{"compound": "Au2O3(010) (Fdd2) on CuGaS2(110) (I-42d)", "method": "r²SCAN+rVV10 with HSE06 band edges", "Ev(Au2O3) - Ev(CuGaS2) [eV]": -1.01, "Ec(Au2O3) - Ec(CuGaS2) [eV]": -0.697}